DFT results

Formula & System & Functional & Remark & Result \\
\hline
indium zinc oxide (amorphous, 1 In per 5 Zn) & O atom (bonded to 4 Zn; 2.91 Å from the defect) at an O vacancy holding two H (charge +2; as one H on metal and a hydroxyl; the missing O was bonded to 2 In and 2 Zn; nearest metals Zn at 1.8 Å, In at 2.4 Å, In at 2.4 Å, Zn at 2.8 Å and Zn at 3.6 Å) & DFT (r2SCAN) & not checked against measurements; a learned potential made the glass; without the cell's charged background, about 0.2 eV higher per unit of positive charge; with the core hole its sign may differ & initial-state oxygen 1s core-electron binding energy minus its mean value in the film without defects 0.02 eV; change in the atom's initial-state O 1s binding energy on introducing the defect 0.00 eV \\
low-density amorphous InGaZnO₄ (5.24 g/cm³) & O atom (bonded to 1 Ga and 3 Zn; to 1 Ga and 2 Zn without the defect; 2.57 Å from the defect) at an O vacancy with one H 2.6 Å away (charge -1; as H on metal; the missing O was bonded to 2 In and 2 Zn; the metals nearest to the vacant site are In at 1.6 Å, In at 2.0 Å, Zn at 2.2 Å, Zn at 2.3 Å and Ga at 3.4 Å) & DFT (r2SCAN) & not checked against measurements; a learned potential made the glass; metals trap two of the electrons, and in HSE06 such forms are almost never as stable as charge +1; without the cell's charged background, about 0.2 eV higher per unit of positive charge; with the core hole its sign may differ & initial-state oxygen 1s core-electron binding energy minus its mean value in the film without defects 0.20 eV; change in the atom's initial-state O 1s binding energy on introducing the defect 0.23 eV \\
gallium zinc oxide (amorphous, 1 Ga per 2 Zn) & O atom (bonded to 2 Ga and 1 Zn; 2.78 Å from the defect) at an O vacancy holding one H (charge +1; as H on metal; the missing O was bonded to 1 Ga and 3 Zn; nearest metals Zn at 1.8 Å, Zn at 1.9 Å, Zn at 2.8 Å, Ga at 3.0 Å and Zn at 3.2 Å) & DFT (r2SCAN) & not checked against measurements; a learned potential made the glass; includes a lasting rearrangement of the glass; without the cell's charged background, about 0.2 eV higher per unit of positive charge; with the core hole its sign may differ & initial-state oxygen 1s core-electron binding energy minus its mean value in the film without defects -0.13 eV; change in the atom's initial-state O 1s binding energy on introducing the defect 0.08 eV \\
indium gallium oxide (amorphous, 1 In per 5 Ga) & O atom (neighbours Ga at 1.82 Å (which has 4 O), Ga at 1.89 Å (5 O), Ga at 1.89 Å (4 O); 3.89 Å from the defect) at interstitial H (charge -1; as H on metal; nearest metals Ga at 1.6 Å, Ga at 2.3 Å, Ga at 2.4 Å, Ga at 2.9 Å and In at 3.2 Å) & DFT (r2SCAN) & not checked against measurements; a learned potential made the glass; usually not the lowest form at this charge; without the cell's charged background, about 0.2 eV higher per unit of positive charge; with the core hole its sign may differ & initial-state oxygen 1s core-electron binding energy minus its mean value in the film without defects -0.07 eV; change in the atom's initial-state O 1s binding energy on introducing the defect -0.62 eV \\
amorphous Ga-Zn oxide (Ga:Zn = 5:1) & O atom (bonded to 3 Ga; 3.90 Å from the defect) at an O vacancy (charge 0; the missing O was bonded to 3 Ga; nearest metals Ga at 1.6 Å, Ga at 1.7 Å, Ga at 2.3 Å, Ga at 3.2 Å and Ga at 3.3 Å) & DFT (r2SCAN) & not checked against measurements; a learned potential made the glass; includes a lasting rearrangement of the glass; with the core hole its sign may differ & initial-state oxygen 1s core-electron binding energy minus its mean value in the film without defects 0.06 eV; change in the atom's initial-state O 1s binding energy on introducing the defect -0.01 eV \\
amorphous mixed oxide of indium, gallium and zinc in the atomic proportions 2:3:1 & O atom (bonded to 1 In, 2 Ga and 1 Zn; to 1 In and 3 Ga without the defect; 2.70 Å from the defect) at interstitial H (charge -1; as a hydroxyl; nearest metals In at 2.6 Å, Ga at 2.8 Å, In at 2.9 Å, Ga at 3.0 Å and In at 3.1 Å) & DFT (r2SCAN) & not checked against measurements; a learned potential made the glass; metals trap two of the electrons, and in HSE06 such forms are almost never as stable as charge +1; includes a lasting rearrangement of the glass; without the cell's charged background, about 0.2 eV higher per unit of positive charge; with the core hole its sign may differ & initial-state oxygen 1s core-electron binding energy minus its mean value in the film without defects 0.33 eV; change in the atom's initial-state O 1s binding energy on introducing the defect -0.47 eV \\
indium zinc oxide (amorphous, 1 In per 2 Zn) & O atom (bonded to 2 In and 2 Zn; 3.95 Å from the defect) at an O vacancy holding one H (charge +1; as H on metal; the missing O was bonded to 3 In and 2 Zn; nearest metals Zn at 1.9 Å, In at 2.1 Å, In at 2.5 Å, In at 2.7 Å and Zn at 2.7 Å) & DFT (r2SCAN) & not checked against measurements; a learned potential made the glass; without the cell's charged background, about 0.2 eV higher per unit of positive charge; with the core hole its sign may differ & initial-state oxygen 1s core-electron binding energy minus its mean value in the film without defects 0.01 eV; change in the atom's initial-state O 1s binding energy on introducing the defect -0.06 eV \\
amorphous mixed oxide of indium, gallium and zinc in the atomic proportions 1:4:1 & O atom (bonded to 2 Ga and 1 Zn; 3.25 Å from the defect) at an O vacancy (charge +2; the missing O was bonded to 3 Ga; nearest metals Ga at 1.7 Å, Ga at 2.3 Å, Ga at 2.3 Å, Ga at 3.4 Å and Ga at 3.6 Å) & DFT (r2SCAN) & not checked against measurements; a learned potential made the glass; without the cell's charged background, about 0.2 eV higher per unit of positive charge; with the core hole its sign may differ & initial-state oxygen 1s core-electron binding energy minus its mean value in the film without defects -0.33 eV; change in the atom's initial-state O 1s binding energy on introducing the defect 0.18 eV \\
indium zinc oxide (amorphous, 2 In per 1 Zn) & O atom (bonded to 2 In and 1 Zn; to 3 In and 1 Zn without the defect; 2.78 Å from the defect) at an O vacancy (charge +2; the missing O was bonded to 1 In and 3 Zn; nearest metals Zn at 1.8 Å, Zn at 2.0 Å, In at 2.7 Å, Zn at 2.7 Å and In at 3.3 Å) & DFT (r2SCAN) & not checked against measurements; a learned potential made the glass; without the cell's charged background, about 0.2 eV higher per unit of positive charge; with the core hole its sign may differ & initial-state oxygen 1s core-electron binding energy minus its mean value in the film without defects -0.30 eV; change in the atom's initial-state O 1s binding energy on introducing the defect -0.09 eV \\
amorphous In2O3 & O atom (bonded to 3 In; to 4 In without the defect; 3.34 Å from the defect) at an O vacancy with one H 2.6 Å away (charge -1; as H on metal; the missing O was bonded to 4 In; the metals nearest to the vacant site are In at 1.8 Å, In at 2.1 Å, In at 2.3 Å, In at 3.0 Å and In at 3.9 Å) & DFT (r2SCAN) & not checked against measurements; a learned potential made the glass; it may ionize in a larger cell; metals trap two of the electrons, and in HSE06 such forms are almost never as stable as charge +1; without the cell's charged background, about 0.2 eV higher per unit of positive charge; with the core hole its sign may differ & initial-state oxygen 1s core-electron binding energy minus its mean value in the film without defects -0.54 eV; change in the atom's initial-state O 1s binding energy on introducing the defect -0.29 eV \\
amorphous In-Ga-Zn oxide (In:Ga:Zn = 1:1:2) & O atom (bonded to 2 Ga and 1 Zn; 3.15 Å from the defect) at an O vacancy (charge 0; the missing O was bonded to 1 In and 2 Zn; nearest metals Zn at 1.9 Å, Zn at 2.0 Å, Ga at 2.7 Å, In at 2.7 Å and Zn at 3.5 Å) & DFT (r2SCAN) & not checked against measurements; a learned potential made the glass; with the core hole its sign may differ & initial-state oxygen 1s core-electron binding energy minus its mean value in the film without defects 0.25 eV; change in the atom's initial-state O 1s binding energy on introducing the defect -0.17 eV \\
indium zinc oxide (amorphous, 5 In per 1 Zn) & O atom (bonded to 3 In and 1 Zn; 3.15 Å from the defect) at an O vacancy (charge +2; the missing O was bonded to 1 In and 2 Zn; nearest metals Zn at 2.0 Å, Zn at 2.1 Å, In at 2.3 Å, Zn at 3.2 Å and In at 3.6 Å) & DFT (r2SCAN) & not checked against measurements; a learned potential made the glass; without the cell's charged background, about 0.2 eV higher per unit of positive charge; with the core hole its sign may differ & initial-state oxygen 1s core-electron binding energy minus its mean value in the film without defects 0.00 eV; change in the atom's initial-state O 1s binding energy on introducing the defect 0.14 eV \\
amorphous mixed oxide of indium, gallium and zinc in the atomic proportions 2:1:3 & O atom (bonded to 1 Ga and 2 Zn; to 1 Ga and 3 Zn without the defect; 1.62 Å from the defect) at interstitial H (charge -1; as a hydroxyl; nearest metals Zn at 2.4 Å, Ga at 2.5 Å, Ga at 2.5 Å, Ga at 2.6 Å and Zn at 3.3 Å) & DFT (r2SCAN) & not checked against measurements; a learned potential made the glass; metals trap two of the electrons, and in HSE06 such forms are almost never as stable as charge +1; includes a lasting rearrangement of the glass; without the cell's charged background, about 0.2 eV higher per unit of positive charge; with the core hole its sign may differ & initial-state oxygen 1s core-electron binding energy minus its mean value in the film without defects 0.03 eV; change in the atom's initial-state O 1s binding energy on introducing the defect -0.26 eV \\
amorphous Ga-Zn oxide (Ga:Zn = 1:1) & O atom (bonded to 4 Zn; 3.28 Å from the defect) at an O vacancy holding one H (charge +1; as H on metal; the missing O was bonded to 1 Ga and 3 Zn; nearest metals Ga at 1.9 Å, Zn at 2.1 Å, Zn at 2.7 Å, Ga at 2.8 Å and Zn at 3.1 Å) & DFT (r2SCAN) & not checked against measurements; a learned potential made the glass; without the cell's charged background, about 0.2 eV higher per unit of positive charge; with the core hole its sign may differ & initial-state oxygen 1s core-electron binding energy minus its mean value in the film without defects -0.61 eV; change in the atom's initial-state O 1s binding energy on introducing the defect -0.29 eV \\
amorphous mixed oxide of indium, gallium and zinc in the atomic proportions 4:1:1 & O atom (neighbours Ga at 1.85 Å (which has 4 O), Zn at 1.92 Å (5 O), In at 2.17 Å (6 O)), defect-free, melt-quenched sample 6 & DFT (r2SCAN) & not checked against measurements; a learned potential made the glass & initial-state oxygen 1s core-electron binding energy minus its mean value in the film without defects 0.25 eV \\
amorphous mixed oxide of indium, gallium and zinc in the atomic proportions 1:2:1 & O atom (bonded to 1 Ga and 2 Zn; 3.65 Å from the defect) at an O vacancy holding one H (charge +1; as H on metal; the missing O was bonded to 1 In, 1 Ga and 1 Zn; nearest metals Ga at 1.8 Å, Zn at 2.3 Å, In at 2.6 Å, Ga at 3.2 Å and Zn at 3.3 Å) & DFT (r2SCAN) & not checked against measurements; a learned potential made the glass; without the cell's charged background, about 0.2 eV higher per unit of positive charge; with the core hole its sign may differ & initial-state oxygen 1s core-electron binding energy minus its mean value in the film without defects -0.55 eV; change in the atom's initial-state O 1s binding energy on introducing the defect -0.06 eV \\
indium gallium oxide (amorphous, 1 In per 1 Ga) & O atom (bonded to 3 In; 3.16 Å from the defect) at interstitial H (charge -1; as H on metal; nearest metals Ga at 1.7 Å, Ga at 2.0 Å, In at 3.1 Å, In at 3.1 Å and In at 3.3 Å) & DFT (r2SCAN) & not checked against measurements; a learned potential made the glass; usually not the lowest form at this charge; without the cell's charged background, about 0.2 eV higher per unit of positive charge; with the core hole its sign may differ & initial-state oxygen 1s core-electron binding energy minus its mean value in the film without defects -0.23 eV; change in the atom's initial-state O 1s binding energy on introducing the defect 0.07 eV \\
indium gallium oxide (amorphous, 2 In per 1 Ga) & O atom (bonded to 2 In and 1 Ga; 2.55 Å from the defect) at an O vacancy holding one H (charge -1; as H on metal; the missing O was bonded to 1 In and 2 Ga; nearest metals Ga at 1.8 Å, Ga at 2.0 Å, In at 2.4 Å, Ga at 2.8 Å and In at 3.1 Å) & DFT (r2SCAN) & not checked against measurements; a learned potential made the glass; it may ionize in a larger cell; metals trap two of the electrons, and in HSE06 such forms are almost never as stable as charge +1; without the cell's charged background, about 0.2 eV higher per unit of positive charge; with the core hole its sign may differ & initial-state oxygen 1s core-electron binding energy minus its mean value in the film without defects -0.55 eV; change in the atom's initial-state O 1s binding energy on introducing the defect -0.27 eV \\
amorphous mixed oxide of indium, gallium and zinc in the atomic proportions 1:3:2 & O atom (bonded to 1 In, 1 Ga and 2 Zn; 2.92 Å from the defect) at an O vacancy holding one H (charge +1; as H on metal; the missing O was bonded to 2 Ga and 1 Zn; nearest metals Ga at 1.8 Å, Ga at 1.9 Å, Zn at 2.2 Å, Ga at 2.9 Å and Zn at 3.4 Å) & DFT (r2SCAN) & not checked against measurements; a learned potential made the glass; without the cell's charged background, about 0.2 eV higher per unit of positive charge; with the core hole its sign may differ & initial-state oxygen 1s core-electron binding energy minus its mean value in the film without defects 0.37 eV; change in the atom's initial-state O 1s binding energy on introducing the defect 0.07 eV \\
amorphous mixed oxide of indium, gallium and zinc in the atomic proportions 3:1:1 & O atom (bonded to 4 In; 3.57 Å from the defect) at an O vacancy (charge 0; the missing O was bonded to 4 In; nearest metals In at 1.9 Å, In at 2.3 Å, In at 2.6 Å, In at 2.6 Å and In at 2.8 Å) & DFT (r2SCAN) & not checked against measurements; a learned potential made the glass; it may ionize in a larger cell; with the core hole its sign may differ & initial-state oxygen 1s core-electron binding energy minus its mean value in the film without defects 0.16 eV; change in the atom's initial-state O 1s binding energy on introducing the defect -0.12 eV \\
indium gallium oxide (amorphous, 3 In per 1 Ga) & O atom (bonded to 2 In and 1 Ga; 3.61 Å from the defect) at interstitial H (charge -1; as a hydroxyl; nearest metals Ga at 2.3 Å, In at 2.7 Å, In at 2.8 Å, In at 2.9 Å and In at 3.1 Å) & DFT (r2SCAN) & not checked against measurements; a learned potential made the glass; metals trap two of the electrons, and in HSE06 such forms are almost never as stable as charge +1; includes a lasting rearrangement of the glass; without the cell's charged background, about 0.2 eV higher per unit of positive charge; with the core hole its sign may differ & initial-state oxygen 1s core-electron binding energy minus its mean value in the film without defects -0.35 eV; change in the atom's initial-state O 1s binding energy on introducing the defect -0.11 eV \\
amorphous mixed oxide of indium, gallium and zinc in the atomic proportions 3:1:2 & O atom (bonded to 3 In and 1 Zn; 3.00 Å from the defect) at interstitial H (charge -1; as a hydroxyl; nearest metals Zn at 2.4 Å, Zn at 2.5 Å, Ga at 2.9 Å, Ga at 3.2 Å and In at 3.3 Å) & DFT (r2SCAN) & not checked against measurements; a learned potential made the glass; it may ionize in a larger cell; metals trap two of the electrons, and in HSE06 such forms are almost never as stable as charge +1; includes a lasting rearrangement of the glass; without the cell's charged background, about 0.2 eV higher per unit of positive charge; with the core hole its sign may differ & initial-state oxygen 1s core-electron binding energy minus its mean value in the film without defects -0.24 eV; change in the atom's initial-state O 1s binding energy on introducing the defect -0.38 eV \\
amorphous mixed oxide of indium, gallium and zinc in the atomic proportions 10:1:1 & O atom (bonded to 2 In and 1 Ga; 3.84 Å from the defect) at an O vacancy holding one H (charge -1; as H on metal; the missing O was bonded to 4 In; nearest metals In at 2.0 Å, In at 2.4 Å, Zn at 2.6 Å, In at 2.8 Å and In at 2.8 Å) & DFT (r2SCAN) & not checked against measurements; a learned potential made the glass; it may ionize in a larger cell; metals trap two of the electrons, and in HSE06 such forms are almost never as stable as charge +1; includes a lasting rearrangement of the glass; without the cell's charged background, about 0.2 eV higher per unit of positive charge; with the core hole its sign may differ & initial-state oxygen 1s core-electron binding energy minus its mean value in the film without defects -0.25 eV; change in the atom's initial-state O 1s binding energy on introducing the defect 0.18 eV \\
indium zinc oxide (amorphous, 1 In per 3 Zn) & O atom (bonded to 1 In and 3 Zn; 2.73 Å from the defect) at interstitial H (charge -1; as H on metal; nearest metals Zn at 1.5 Å, Zn at 1.8 Å, Zn at 2.1 Å, Zn at 2.7 Å and Zn at 3.1 Å) & DFT (r2SCAN) & not checked against measurements; a learned potential made the glass; usually not the lowest form at this charge; without the cell's charged background, about 0.2 eV higher per unit of positive charge; with the core hole its sign may differ & initial-state oxygen 1s core-electron binding energy minus its mean value in the film without defects 0.05 eV; change in the atom's initial-state O 1s binding energy on introducing the defect -0.15 eV \\
amorphous mixed oxide of indium, gallium and zinc in the atomic proportions 5:1:6 & O atom (bonded to 1 In and 2 Zn; 3.62 Å from the defect) at an O vacancy holding two H (charge +2; as one H on metal and a hydroxyl; the missing O was bonded to 1 In and 2 Zn; nearest metals Zn at 1.9 Å, Zn at 2.0 Å, In at 2.2 Å, Zn at 2.7 Å and Zn at 3.1 Å) & DFT (r2SCAN) & not checked against measurements; a learned potential made the glass; without the cell's charged background, about 0.2 eV higher per unit of positive charge; with the core hole its sign may differ & initial-state oxygen 1s core-electron binding energy minus its mean value in the film without defects -0.58 eV; change in the atom's initial-state O 1s binding energy on introducing the defect -0.26 eV \\
amorphous Ga2O3 & O atom (bonded to 3 Ga; 2.62 Å from the defect) at an O vacancy holding one H (charge -1; as H on metal; the missing O was bonded to 3 Ga; nearest metals Ga at 1.4 Å, Ga at 1.5 Å, Ga at 2.6 Å, Ga at 2.8 Å and Ga at 3.4 Å) & DFT (r2SCAN) & not checked against measurements; a learned potential made the glass; the structure isn't a minimum in HSE06; metals trap two of the electrons; without the cell's charged background, about 0.2 eV higher per unit of positive charge; with the core hole its sign may differ & initial-state oxygen 1s core-electron binding energy minus its mean value in the film without defects 0.13 eV; change in the atom's initial-state O 1s binding energy on introducing the defect -0.21 eV \\
indium gallium oxide (amorphous, 1 In per 2 Ga) & O atom (bonded to 1 In and 2 Ga; 3.08 Å from the defect) at interstitial H (charge -1; as H on metal; nearest metals Ga at 1.5 Å, Ga at 2.5 Å, Ga at 3.0 Å, Ga at 3.1 Å and Ga at 3.3 Å) & DFT (r2SCAN) & not checked against measurements; a learned potential made the glass; usually not the lowest form at this charge; without the cell's charged background, about 0.2 eV higher per unit of positive charge; with the core hole its sign may differ & initial-state oxygen 1s core-electron binding energy minus its mean value in the film without defects -0.11 eV; change in the atom's initial-state O 1s binding energy on introducing the defect -0.12 eV \\
amorphous mixed oxide of indium, gallium and zinc in the atomic proportions 2:1:1 & O atom (bonded to 3 In and 1 Ga; 3.36 Å from the defect) at interstitial H (charge -1; as a hydroxyl; nearest metals In at 2.4 Å, Ga at 2.5 Å, In at 2.8 Å, In at 2.8 Å and In at 3.2 Å) & DFT (r2SCAN) & not checked against measurements; a learned potential made the glass; it may ionize in a larger cell; metals trap two of the electrons, and in HSE06 such forms are almost never as stable as charge +1; includes a lasting rearrangement of the glass; without the cell's charged background, about 0.2 eV higher per unit of positive charge; with the core hole its sign may differ & initial-state oxygen 1s core-electron binding energy minus its mean value in the film without defects 0.15 eV; change in the atom's initial-state O 1s binding energy on introducing the defect 0.16 eV \\
indium zinc oxide (amorphous, 1 In per 1 Zn) & O atom (bonded to 3 In and 1 Zn; 3.50 Å from the defect) at an O vacancy with one H 4.1 Å away (charge -1; as H on metal; the missing O was bonded to 2 In and 2 Zn; the metals nearest to the vacant site are Zn at 1.6 Å, In at 1.8 Å, In at 2.5 Å, In at 3.1 Å and Zn at 3.3 Å) & DFT (r2SCAN) & not checked against measurements; a learned potential made the glass; metals trap two of the electrons, and in HSE06 such forms are almost never as stable as charge +1; without the cell's charged background, about 0.2 eV higher per unit of positive charge; with the core hole its sign may differ & initial-state oxygen 1s core-electron binding energy minus its mean value in the film without defects 0.06 eV; change in the atom's initial-state O 1s binding energy on introducing the defect -0.15 eV \\
amorphous In-Ga-Zn oxide (In:Ga:Zn = 1:3:6) & O atom (bonded to 2 Ga and 2 Zn; 3.70 Å from the defect) at an O vacancy (charge +2; the missing O was bonded to 1 Ga and 3 Zn; nearest metals Zn at 2.0 Å, Zn at 2.5 Å, Zn at 2.8 Å, Zn at 2.8 Å and Ga at 3.0 Å) & DFT (r2SCAN) & not checked against measurements; a learned potential made the glass; includes a lasting rearrangement of the glass; without the cell's charged background, about 0.2 eV higher per unit of positive charge; with the core hole its sign may differ & initial-state oxygen 1s core-electron binding energy minus its mean value in the film without defects 0.39 eV; change in the atom's initial-state O 1s binding energy on introducing the defect -0.33 eV \\